Simulation summary

- Bi3Sb2Te2 [C2/m]: r2SCAN+rVV10 ΔHf -0.04 eV atom⁻¹
- Be2Si2As3P [C2, no. 5]: r2SCAN ΔHf -0.33 eV atom⁻¹
- terbium chromate(V) [I41/a, no. 88]: r2SCAN+U ΔHf -2.80 eV atom⁻¹
- Sb2TeI [R-3m, no. 166]: r2SCAN+rVV10 ΔHf -0.18 eV atom⁻¹